DFT results

formula; symmetry; method; bulk elastic modulus [GPa]
ordered Hg0.5Cd0.5Se0.5Te0.5; P3m1; Stillinger-Weber (force field); 47
iridium diboride (IrB2); Pmmn; PET-OMat-S (machine-learned potential); 265
CmO2; Fm-3m; r2SCAN meta-GGA; 175
Ni3CoSi2; P-6m2; PET-OMat-S (machine-learned potential); 209
CrCs2ClBr5; I4mm; PET-OMat-S (machine-learned potential); 8
Au2RbPSe4; I222; PET-MAD-S 1.6 (machine-learned potential); 17
NiCo3; Pmmn; SevenNet-l3i5 (machine-learned potential); 147
In2Ta3Zr3; I4mm; r2SCAN meta-GGA; 125
Fr3HI2; P-3m1; r2SCAN meta-GGA; 8
HgZnRu2Cr; Pmmn; DFT (PBEsol); 144
Ag3AuS2; R32; DFT (PBEsol); 56
Cr2La2C3; C2/m; SevenNet-l3i5 (machine-learned potential); 114